Within HSE06, the Ti-Mn-Rh compound Ti₄MnRh₃ in P4/mmm (remark: doubtful: it includes the strain energy of another functional's geometry) is found to have an energy of formation of -0.63 eV/atom.

Within PBEsol, AsN₃Pt₂ in P2₁ is found to have a volume of 11.8 Å³/atom.

The (001) facet of gold silicide (Au₄Si) in C222₁ (thickness t = 7.8 Å) was studied in HSE06, where its density of states within about 0.2 eV of the Fermi level equals 0.280 states/eV per atom.

A sheet of SbTeCl was studied in HSE06+D3(BJ) (remark: doubtful), where its electron affinity equals 3.85 eV.

A neutral Al-on-Sb antisite (next to 1 Al and 3 In) in InAl5P4Sb2 in P3m1 (48-atom cell, from the pure elements) was studied in r2SCAN, where its defect formation energy equals 0.48 eV.

Within r2SCAN+SOC, the (110) surface of Nb2RuTe4 in C2/m (10.6 Å film) is found to have a work function of 4.68 eV.

Within LDA, a neutral missing Al atom (v_Al) (site 7 of 8) in Ti-Cu-Al compound Ti₃CuAl₈ in Imm2 (24-atom supercell, referenced to the pure elements) (remark: doubtful: it includes the strain energy of another functional's geometry) is found to have a defect formation energy of 2.21 eV.

CaBi2O6 in P-31m was studied in HSE06, where its hole mass (harmonic mean over directions) equals 3.860 m_e.